At the r2SCAN meta-GGA level, interstitial V in diamond cubic Si (Fd-3m) (charge +2, 3 unpaired electrons) shows a distance from V to Si (the 4 nearest Si) of 2.46 Å, a stretching force constant between V and Si (the 4 nearest Si) of 4.8 eV/Å², a distance from V to Si (the 5th to 10th nearest Si) of 2.75 Å and a stretching force constant between V and Si (the 5th to 10th nearest Si) of 2.1 eV/Å².
At the transition-state theory on HSE06-D3(BJ)//r2SCAN+rVV10 level, the reaction [C8H17O3P]H* + RuO4 → [C8H17O3P]ORuO2(OH)* at a full inhibitor layer of octylphosphonic acid (bound by OctPO3H2 + NH2* → PC8H18O3* + NH3; 4.3 per nm²) on a-Si₃N₄ with an areal density of 4.3 per nm² for NH₂ and 4.3 per nm² for NH (supercell area 1.16 nm², p_gas = 10 Pa) (remark: not checked against measurements; its edge-sharing tetrahedra may be unusually reactive; its electronic state is in doubt; one patch of a glass that a learned potential made; the slab has a lower form; with estimated vibrations) shows a log10 of the net rate per site in s⁻¹, ignoring competing reactions (150 °C) of -4.5, a log10 of the net rate per site in s⁻¹, ignoring competing reactions (250 °C) of -3.5 and a log10 of the net rate per site in s⁻¹, ignoring competing reactions (350 °C) of -2.8.
At the detailed balance with unit sticking on rev-vdW-DF2 level, the Ru(acetylacetonate)3 adsorbate on the Ru(101̄5) slab (acac: acetylacetonate) (remark: this method missed its lab check on binding energies) shows a log10 of the desorption rate constant in s⁻¹ (200 °C) of -37.5, a log10 of the desorption rate constant in s⁻¹ (300 °C) of -27.0 and a log10 of the desorption rate constant in s⁻¹ (400 °C) of -19.7.
According to r2SCAN+rVV10, Sn-substituted Pca2₁ ZrO₂, 25% of cation sites (fully relaxed at zero stress, one Zr₂₄Sn₈O₆₄ special quasirandom structure, uniform switching path that exchanges the polar and spacer layers) (remark: this method missed its lab check; real films switch at far lower fields) has an intrinsic coercive field from the path's steepest slope (forward) of 3.9 MV/cm and an intrinsic coercive field from the path's steepest slope (backward) of 5.4 MV/cm.